## monoclinic Al24 Cr1 O48 Y7 in C2, monoclinic
HSEsol results
density: 4.19 g/cm³
energy above competing phases: 71 meV/atom

## orthorhombic Ag2 Ge1 S3 in Cmc21, orthorhombic, gap: HSE06, wavelength: 589, thickness: 500
r²SCAN results
theoretical Kane energy of the transition across the least direct gap: 3.90 eV

## TlSbTe2 in R-3m, (0001) surface
r2SCAN+rVV10 results
remark: about 0.7 eV more on a face of like energy
semilocal electron affinity: 3.49 eV
semilocal ionisation energy: 3.69 eV

## monoclinic Sn2 Te5 in C2/m, monoclinic
r2SCAN+rVV10 results
energy of formation: -0.09 eV/atom

## ScTe5 in Cmcm
r2SCAN+rVV10 results
density: 5.63 g/cm³
energy above competing phases: 60 meV/atom
cohesive energy: 3.33 eV/atom
states at Fermi level: 0.26 per eV per atom

## alpha-MnMoO4-type chromium vanadate
r2SCAN+U results
density: 3.93 g/cm³
energy above competing phases: 12 meV/atom

## cubic Ge32 Sb1 Se31 in Pm-3m, cubic
r²SCAN results
volume: 22.2 Å³/atom

## orthorhombic Al6 Fe6 Zr1 in Immm, orthorhombic
r²SCAN results
shear modulus: 97 GPa
Young's modulus: 231 GPa

## monoclinic Ge1 Hf2 Ni1 in P21/m, monoclinic
r²SCAN results
density: 11.71 g/cm³
energy above competing phases: 39 meV/atom
cohesive energy: 5.97 eV/atom
states at Fermi level: 0.61 per eV per atom

## orthorhombic Na1 O8 Ta3 in Ibam, orthorhombic
DD-RSH-CAM with spin-orbit coupling results
theoretical band gap: 5.21 eV

## AgCu2AsSe4 in I-42m
r2SCAN+rVV10 results
density: 5.80 g/cm³
energy above competing phases: 16 meV/atom
cohesive energy: 3.31 eV/atom
states at Fermi level: 0.04 per eV per atom

## monoclinic Cu2 Hg1 S2 Sn1 Te2 in C2, monoclinic
HSE06+D3 results
theoretical band gap: 0.74 eV

## monoclinic Mg4 O16 Si1 Ti5 in Cm, monoclinic
r2SCANh results
theoretical least direct gap: 4.03 eV
density: 3.77 g/cm³
energy above competing phases: 95 meV/atom

## cubic tricopper arsenide (Cu3As) in Pm-3m, cubic, (111) surface plane
r²SCAN results
adsorption energy of F by r2SCAN: -0.66 eV

## Ba4Sn11RuO16 in P1
r²SCAN results
net moment: 0.00 μB/atom

## tetragonal Ag1 K1 Te1 in P4/nmm, tetragonal
DD-RSH-CAM with spin-orbit coupling results
theoretical band gap: 1.90 eV